Computed values

CCHCHCC(ads) on Ru(10-11) was studied in rev-vdW-DF2, where its nearest-neighbour C_ads–Ru_surf distance equals 2.01 Å, its longest carbon-carbon bond length in the adsorbate equals 1.43 Å and its C–H bond distance in the adsorbate equals 1.09 Å.